compound, space group, case, theory, remark, result, measured
Cd2ZnS3, #9, -, r²SCAN+rVV10, -, shear modulus μ 21 GPa; Young's modulus E 57 GPa, -
cubic dimagnesium germanide, -, native Mg interstitial, r2SCAN meta-GGA, -, binding energy of an extra magnesium atom to the host lattice -1.67 eV; voltage for inserting one magnesium atom -0.84 V; ΔV_rel(Mg_i) 11.1 Å^3; ΔM_tot of the cell on adding one Mg atom 0.00 μ_B, -
Mn2Fe7, P-3m1, -, r2SCAN meta-GGA, -, average volume per atom 12.5 Å³ per atom, -
ZnRu4O10, #136, -, r2SCAN meta-GGA, -, average volume per atom 10.6 Å³ per atom, -
Cr5Si, #164, (11-20) surface, r2SCAN meta-GGA, -, E_vac − EF 4.78 eV, -
Ag2CdSnTe4, #121, -, HSE06+D3, -, computed VBM–CBM gap 0.70 eV, -
Pd3Ge2, #63, -, RPBE, on (130), electrochemical double layer capacitance per unit area at the RPBE level 14.8 μF/cm²; PZC (RPBE) -0.23 V, -
YZnPO, #129, (103) surface, r²SCAN+rVV10, may be polar, γ_surf 1.22 J/m^2, -
1T-tantalum(IV) telluride, #164, (0001) surface, r²SCAN+D4, -, E_vac − EF 4.51 eV, -
terbium orthoarsenate, #141, -, HSE06 hybrid DFT, 4f levels left out, computed lowest direct bandgap 6.13 eV; computed Eg (with SOC) 6.13 eV, -
PdCd3, #139, -, r2SCAN meta-GGA, -, crystallographic density Dx 9.93 g/cm3; formation energy ΔEcp relative to the most competing phases 21 meV per atom; atomisation energy per atom 2.08 eV/atom; density of states at the Fermi energy 0.27 per eV per atom, -
iron orthovanadate, #63, -, r²SCAN+U, -, crystallographic density Dx 3.96 g/cm3; formation energy ΔEcp relative to the most competing phases 4 meV per atom, FeVO4 (P-1): density 3.6 g/cm³
TlBS2, #166, -, DD-RSH-CAM with spin-orbit coupling, -, computed lowest direct band-to-band transition energy minus band gap in DD-RSH-CAM 0.17 eV, -
cubic perovskite SrVO3, -, "neutral O vacancy, O-rich", r2SCAN meta-GGA, -, energy of formation 4.46 eV, -
ZnIn2SnP4, #121, -, r²SCAN+rVV10, -, elongation of the equilibrium morphology 1.04; flatness of the Wulff polyhedron 1; percentage area of the main crystallographic form in the equilibrium habit 44 %; surface energy weighted by Wulff facet area fractions 0.93 J/m^2; nanoparticle formation energy (size 5 nm) -0.123 eV/atom; sphericity Ψ of the equilibrium particle shape 0.946, -
ordered Ba0.875Ca0.125PtTeO6, #149, -, r²SCANh, -, total magnetic moment per atom 0.00 μ_B/atom, -
YMgCo2Ni2, #44, "(010) surface, slab: large", r2SCAN meta-GGA, -, ΔE_ads(COOH) at the r²SCAN level -2.60 eV; ΔE_ads(HCOO) at the r²SCAN level -3.39 eV; COOH adsorption energy minus HCOO adsorption energy with the r2SCAN meta-GGA functional 0.791 eV, -
La24In7AlO48, Cm, (021) surface, r2SCAN meta-GGA, -, γ_surf 0.81 J/m^2, -
OsPdSb6, #12, -, r²SCAN+rVV10, -, crystallographic density Dx 8.36 g/cm3; formation energy ΔEcp relative to the most competing phases -39 meV per atom; atomisation energy per atom 3.92 eV/atom; density of states at the Fermi energy 0.01 per eV per atom, -
ScNi12Sn3, #123, (112) surface, r2SCAN meta-GGA, -, E_vac − EF 4.37 eV, -
rock-salt zinc monoxide, #225, -, "RPA on RPBE's orbitals, for r²SCAN's lowest face", -, RPA surface energy 0.84 J/m^2, -
Tb3CuGeSe7, P63, -, HSE06 hybrid DFT, 4f levels left out, computed VBM–CBM gap 2.10 eV, -
TaPd6Zn, P4/mmm, (001) surface, r2SCAN meta-GGA, -, γ_surf 1.52 J/m^2, -
TbReB4, #55, neutral Tb vacancy, r2SCAN meta-GGA, 4f moments left out, total magnetic moment difference (cell with one vacancy minus perfect cell) 0.00 μ_B, -